{"formula": "polar orthorhombic (Pca21) ZrO2 with La on 6.25% of the cation sites, Si on 3.12% of the cation sites and compensating vacancies on 1.56% of the O sites", "case": "stress-free, one quasi-random Zr29La2SiO63 cell", "xc": "DFT-r2SCAN", "remark": "the polar phase is strongly distorted", "direction-averaged clamped-strain static permittivity": 32.1, "long-axis (a) static dielectric constant, strain-clamped": 27.0, "low-frequency dielectric constant along [010], clamped cell": 32.7, "ε_c at fixed strain (static, polar axis)": 36.5}
{"formula": "surface decomposition of CH₂CH* to CH₂C* + H* on the Si termination of tetragonal-phase WSi₂(112)", "xc": "harmonic transition-state theory on r²SCAN+rVV10//rev-vdW-DF2", "remark": "the same calculation in rev-vdW-DF2 missed its lab check on barriers; the surface itself rearranges; the barrier may be too low, as DFT didn't follow the whole path", "log10 k_b (s⁻¹ per site, unit coverages) at 300 °C": 2.2}
{"formula": "gas-phase reaction Pd(PF3)3 → Pd(PF3)2 + PF3", "xc": "PBE0-D3(BJ)", "remark": "not checked against measurements", "reaction enthalpy for bond cleavage at 298 K [kJ/mol]": 101.3, "entropy of reaction at 298 K and 1 bar [J/(mol K)]": 148}
{"formula": "Si(100)(2×1)-H, one H atop each dimer atom", "case": "etch step (*Si)2SiF2 + HCl(g) → (*Si)SiClF2 + *SiH (HCl breaking the Si-Si back bond; once the site has reacted with 1 HF), 1.18 nm² cell", "xc": "rev-vdW-DF2//r²SCAN+rVV10", "remark": "not checked against measurements", "adsorption energy before reaction (negative if bound) [eV]": -0.20, "reaction energy from the separated reactants to the product [eV]": -0.63}
{"formula": "gas-phase dissociation BF3(NH3)⁺ (in loosely held pieces) → BF2(NH3)⁺ + F", "xc": "ωB97M-V//ωB97X-D3(BJ)", "remark": "not checked against measurements; a structure keeps a stray imaginary mode", "ΔE of dissociation at 0 K [eV]": 2.02}
{"formula": "hydroxylated MgO(111), with 13.1 bridging OH per nm²", "case": "C atom (in C6H6N; bonded to H and 2 C; one of 5 alike) of the adsorbed product of the step OH* + aniline → NHPh* + H2O, coverage 1.09 per nm²", "xc": "PBEsol ΔSCF on r²SCAN+rVV10 geometries", "remark": "not checked against measurements; the product may have lower forms", "core-level C 1s binding-energy shift (relative to C bonded to H and 2 C in gaseous aniline, 1.39 and 1.40 Å from its heavy neighbours) [eV]": -2.84}
{"formula": "the aqueous conversion of [Ce(C6H4O2)(OH)(H2O)4] (distorted pentagonal bipyramidal, doublet, ligand bound by 2 phenolic O) to [Ce(C6H4O2)(OH)(H2O)3] (trigonal prismatic, doublet, ligand bound by 2 phenolic O)", "case": "balanced by liquid water; ligand, in any protonation state: catecholate", "xc": "ωB97M-V/SMD//B3LYP-D4 with no outer waters", "remark": "not checked against measurements", "standard Gibbs energy change (ΔG°, 25 °C) [kJ/mol]": -3.7}
{"formula": "free-standing TiO₂(001) (α-PbO₂-type parent phase, Pbcn, No. 60, thickness of 7 cation layers)", "case": "indexed on a 4.5 × 5.5 × 4.9 Å cell, bare", "xc": "r²SCAN+rVV10", "remark": "not checked against measurements", "cation-plane spacing d(1–2), numbered from the outermost plane, mean of top and bottom [Å]": 2.367, "cation-plane spacing d(2–3), numbered from the outermost plane, mean of top and bottom [Å]": 2.484, "cation-plane spacing d(3–4), numbered from the outermost plane, mean of top and bottom [Å]": 2.429}